DFT results

Compound; Space group; System; Theory; Remark; Result
BaFCl; P4/nmm; -; PBEsol; without LO-TO splitting; highest Γ-point phonon frequency 283 1/cm
CuAl2PSe2; I-4m2; -; r2SCAN; -; directionally averaged hole effective mass (harmonic mean) 0.551 m_e
La4Cu4O4SSe3; P4mm; [110] axis strained uniaxially by +0.8%; GW (G0W0@HSE06); -; theoretical minimum direct band gap 2.798 eV
CrPtF6; P-1; -; HSE06; -; largest local spin magnetic moment μ_spin 2.516 Bohr magnetons